Computed values

According to ωB97M-V/SMD//B3LYP-D4, the aqueous cleavage of the Si-O bond of Si(CH2Cl)(CH3)2-OSiH3 (a cluster model of a silylated oxide or low-k film) by acid hydrolysis with H3O⁺ (3 further explicit waters, etchant at 1 mol/L, direct path with no adduct) (remark: this method missed its lab check; probably too high, as the hydronium must stay beside the bond) has a reactant-complex free energy at 25 °C, referenced to the free reactants of 35.8 kJ mol⁻¹, a Gibbs energy of the transition state relative to the separated reactants (Si-O forming, Si-O breaking and H transfer, 25 °C) of 96.9 kJ mol⁻¹ and a product-complex free energy at 25 °C, referenced to the free reactants of 53.5 kJ mol⁻¹.

At the HSE06 on r²SCAN geometries level, a Ga atom (neighbours O at 1.84, 1.84 and 1.87 Å; nearest metal Ga at 3.02 Å; 2.84 Å from the defect) with the most spin in its sphere at an O vacancy holding one H (charge 0; as H on metal; the missing O was bonded to 2 Ga and 2 Zn; nearest metals Zn at 1.8 Å, Ga at 2.1 Å, Zn at 2.6 Å, Ga at 2.8 Å and Zn at 3.1 Å) in amorphous Ga-Zn mixed oxide with a molar Ga-to-Zn ratio of 1:1 (remark: not checked against measurements; a learned potential made the glass; it may ionize in a larger cell; this method's Ga and In couplings were 30 to 70% too small in two measured radicals; the isotropic part lacks core polarization; this form is never the stable one in HSE06) shows a Ga-69 isotropic HFCC of 2666 MHz, a ⁶⁹Ga principal hyperfine coupling (smallest in magnitude) of 2605 MHz, a ⁶⁹Ga HFC tensor principal value of intermediate magnitude of 2606 MHz and a principal ⁶⁹Ga hyperfine coupling constant of largest magnitude of 2786 MHz.

According to DFT-PBEsol, substitutional W on the Al sublattice at the Σ3 (112)/[11̄0] STGB in L1_2 Al₃Sc (one solute atom per 1.64 nm²) (remark: not checked against measurements; the cut leaves faces that lie above the crystal's plain ones) has a solute-induced change in the work of separation per solute atom in the Rice-Wang model, lowest-energy site on either fracture surface (negative = embrittling) of 0.40 eV.

According to r²SCAN on r²SCAN+rVV10 geometries, a C atom (in C5MoO5; bonded to O and Mo) of reacted Mo(CO)6 (split into C5MoO5 (on Pt) and CO (on Pt)) on adsorbate-free Pt(111) (coverage 0.94 per nm²) (remark: other products may be lower; a charge-transfer final state, so the main line may lie higher) has a Bader charge of C with the core hole (hole charge included) of 0.36 e and an extra electrons in the adsorbate's Bader volumes with the core hole relative to the ground state (overestimate of charge transfer) of 0.97.

At the optB88-vdW//rev-vdW-DF2 level, the reaction SiH2Cl2* → SiH2Cl* + Cl* on Si-terminated MnP-type RhSi(011) (axes b < a < c) precovered with 4.4 CH2CHCH2 per nm² (1.58 nm² cell) (remark: not checked against measurements; the layer rearranges into a higher form than its reference, and a lower one may exist) shows an energy change of the surface reaction, each species adsorbed on its own of 0.05 eV.

According to harmonic transition-state theory on r²SCAN+rVV10//rev-vdW-DF2, the reaction TiCpNCl3* → TiCpCl3* + N* on N/Ti-terminated TiN(100) (remark: the same calculation in rev-vdW-DF2 missed its lab check on barriers; an adsorbed state has a lower form, perhaps behind a barrier; no saddle was found on the path) has a log10 kb (s⁻¹ per site, unit coverages) at 300 °C of 9.8.

At the r²SCAN+rVV10//rev-vdW-DF2 level, the reaction Ir(cod)(Cp)* + H* → Ir(cod)* + CpH* on Ir(100) (cod: 1,5-cyclooctadiene) (remark: this method puts whole depositions too far uphill) shows an energy change of the surface reaction, each species adsorbed on its own of -3.35 eV.

According to hybrid DFT (HSE06), the tungsten-vacancy pair (W_Hf–V_Hf) in monoclinic hafnium(IV) oxide (net spin 0 μB at charge 0 and 1 μB at charge -1) (remark: one charge is never the lowest (negative U); the carrier changes its orbital on the way; one vibration describes it poorly; from an extrapolated curve; such barriers missed their lab check, and real ones can be far lower) has a ΔEb for electron capture, q = 0 (classical, from potential energy curves along the configuration coordinate) of 0.03 eV and an activation barrier for capture of an electron at charge 0, Marcus model of 0.12 eV.

At the binary-encounter-Bethe (BEB) theory on Hartree-Fock orbitals with an ωB97M-V threshold level, gaseous CoF2(NH2) (name: amidodifluorocobalt) (remark: not checked against measurements) shows a total electron ionization cross section at 12 eV of 0.0570 Å².

According to ωB97M-V/SMD//B3LYP-D4, the HfF₃-NH₂ cluster (model of an oxidised hafnium nitride surface) at the second transition state of aqueous Hf-N cleavage by H₃PO₄ (3 further explicit waters, etchant at 1 mol/L, a path on which the metal first binds the new group; at this point: Hf-N breaks) has a Hf–N(leaving group) Wiberg bond index of 0.12, an intrinsic atomic orbital partial charge on the central hafnium atom of 1.86 e and an IAO charge on the leaving N of -0.84 e.

At the TASK on r²SCAN geometries level, GaAlAs2 (P-4m2) with S on 6.25% of the As sites (1.4×10²¹ cm⁻³) (ordered alloy, periodic array of neutral dopants, at the undoped r2SCAN lattice, no spin-orbit coupling) (remark: not checked against measurements; the sampled k-points may miss some valleys) shows an EF − E_CBM of the pure host at equal electron concentration with a homogeneous compensating background charge of 0.587 eV.

At the DFT-PBEsol level, polar orthorhombic (Pca21) ZrO₂ with Er on 6.25% of the cation sites and compensating vacancies on 1.56% of the O sites (clamped to the polar phase's (111) plane at 0% biaxial strain, in its own lowest orientation, one quasi-random Zr30Er2O63 cell) (remark: not checked against measurements) shows a shortest edge length of the pseudo-cubic unit cell of 5.065 Å, an intermediate-length cell edge in the pseudocubic setting of 5.104 Å and a longest pseudocubic lattice parameter of 5.260 Å.

At the LAK ΔSCF on r²SCAN geometries level, a Ga atom (neighbours O at 1.83, 1.83 and 1.85 Å; H at 1.62 Å; nearest metal Ga at 2.97 Å; 1.62 Å from the defect) at an O vacancy holding two H (charge 0; as two H on metals; the missing O was bonded to 1 In and 3 Zn; nearest metals Zn at 1.8 Å, In at 1.9 Å, Zn at 2.0 Å, Zn at 3.2 Å and Zn at 3.2 Å) in low-density a-InGaZnO₄ (ρ = 4.75 g/cm³) (remark: not checked against measurements; a learned potential made the glass; includes a lasting rearrangement of the glass) shows a Ga 2p chemical shift in binding energy, referenced to the average of all Ga sites in the defect-free film of 0.06 eV.

According to r²SCAN+rVV10, adsorption structure of TiI₄ on bare, non-hydroxylated m-ZrO₂(1̄11) (coverage 0.75 per nm², intact) (remark: not checked against measurements; at best metastable, as a reacted form is lower in r2SCAN+rVV10) has an adsorption energy (negative if bound) of -3.21 eV.

At the DFT (LDA) level, polar orthorhombic (Pca21) Hf₀.₅Zr₀.₅O₂ with Ba on 3.12% of the cation sites and compensating vacancies on 1.56% of the O sites ((001) film at -3% biaxial strain, one quasi-random Zr16Hf15BaO63 cell, uniform polarization reversal with the polar and spacer layers swapping roles) (remark: not checked against measurements) shows a polarization reversal barrier of 74.8 meV per formula unit, a relative energy of the reversed state (initial state = 0, dopants not redistributed) of 42.0 meV per formula unit and a half of the polarisation reversal 2P_s along the c-axis of 59.7 μC/cm².

According to RPBE//r²SCAN+rVV10, the etch step *NH + HI(g) → I (on 1 Al) + *NH-H (HI splitting its H-I bond) on AlN(10-10), with one F on each top Al and one H on each top N (0.93 nm² cell) (remark: not checked against measurements) has a pre-reaction adsorption energy (negative = favorable) of 0.06 eV and a relative energy of the product (separated reactants = 0) of 2.62 eV.

According to LAK on r²SCAN geometries, a Ga atom (neighbours O at 1.83, 1.89 and 1.90 Å; H at 1.53 Å; nearest metal Ga at 2.88 Å; 1.53 Å from the defect) at interstitial H (charge -1; as H on metal; nearest metals Ga at 1.5 Å, In at 2.5 Å, Ga at 2.6 Å, Ga at 3.1 Å and In at 3.4 Å) in amorphous In-Ga mixed oxide with a molar In-to-Ga ratio of 2:1 (remark: such values missed their lab check; a learned potential made the glass; usually not the lowest form at this charge; includes a lasting rearrangement of the glass) has a gallium-71 quadrupolar coupling C_Q of -29.2 MHz and an EFG asymmetry parameter η of 0.27.

At the DD-PBE0 on HSE06 geometries level, the arsenic-manganese pair (As_N–Mn_Ga) in gallium mononitride (GaN) (charge +2, spin 1, about C3v symmetry, nucleus: As with 1 Mn at 2.23 Å and 3 Ga at 2.32 Å, part of the defect, 2.23 Å from the atom with the most spin) (remark: the isotropic part lacks core polarization) shows an isotropic part of the ⁷⁵As hyperfine interaction of -17.1 MHz and a ⁷⁵As dipolar hyperfine coupling A_dip (A∥ = A_iso + 2A_dip) of -23.0 MHz.

At the HSE06//r²SCAN+rVV10 level, α-quartz SiO2(10-10) with 7.6 vicinal silanols per nm², after adsorbing 3.1 HF per nm² (1.31 nm² cell) shows a vacuum level shift relative to the unmodified surface, referenced to the electrostatic potential deep in the slab of -0.32 eV.

According to PBEsol on HSE06 geometries, the nitrogen-oxygen pair (N_O–O_N) in sinoite (disilicon dinitride oxide) (charge +1, spin 1/2, about C1 symmetry, nucleus: N with 3 Si at 1.72 Å, 2.68 Å from the atom with the most spin) has a ¹⁴N isotropic hyperfine coupling constant of 7.19 MHz, an axial part b of the ¹⁴N hyperfine interaction (A∥ = a_iso + 2b) of 4.64 MHz, a ¹⁴N quadrupole coupling constant e²qQ/h of -1.48 MHz and a local spin population from Voronoi analysis of 0.089 electrons.

At the DFT-PBEsol level, silicon grain boundary diffusion in fcc rhodium at the Σ9 (114)[11̄0] symmetric tilt GB (remark: the same calculation in r2SCAN missed its lab check) shows a Q = E_f + Em along [11̄0] (E_f = 0 if no defect must form) of 2.33 eV, a Q = E_f + Em along [221̄] (E_f = 0 if no defect must form) of 2.47 eV, an activation energy in the easiest direction minus the bulk value of -0.91 eV and a lowest grain-boundary diffusion activation energy relative to bulk, including the segregation energy of -1.33 eV.

According to harmonic transition-state theory on r²SCAN+rVV10//rev-vdW-DF2, Al(CH3)2(Cp)* ⟶ Al(CH₃)₂* + (Cp)* on Al/Ru-terminated RuAl (110) (remark: the same calculation in rev-vdW-DF2 missed its lab check on barriers; the slab's lower magnetic state isn't used; further bonds break past the saddle) has a log10 kb (s⁻¹ per site, unit coverages) at 300 °C of 6.8 and a log10 of the probability of reaction per surface impingement from the gas at 300 °C of 0.0.

According to transition-state theory with Eckart tunneling on ωB97M-V//ωB97X-D3(BJ), the gas-phase insertion SiH2Cl2 + GeH2 → GeH2ClSiH2Cl (remark: this method missed its lab check on rates; may be far slower at low pressure) has a log10(k∞/k_coll) at 100 °C of -6.2, a log10(k∞/k_coll) at 200 °C of -5.8, a log10(k∞/k_coll) at 300 °C of -5.5 and a log10(k∞/k_coll) at 400 °C of -5.3.

At the HISS level, near-interface O vacancy in SiO₂/Si(111) (2.4 Å into the amorphous SiO2 from interface 1, at a site bonded to 2 Si) (remark: one site in one model; one charge is only metastable; the carrier is trapped on other atoms nearby; its rebonding leaves an atom further out short of a bond; the same calculation in HSE06 missed its lab check) shows a (+1/0) charge transition level above the Si VBM of -0.41 eV.